DFT results

Compound; Symmetry; System; Functional; Largest long-lived d-shell local moment in the paramagnetic state [μ_B]; Maximum short-time (τ = 0) d-shell moment [μ_B]; Quasiparticle mass enhancement
tetragonal NbMn₄P₂(001) slab; P4₂/mnm; thickness t = 3.6 Å; PBEsol+DMFT; 1.494; 2.483; 2.937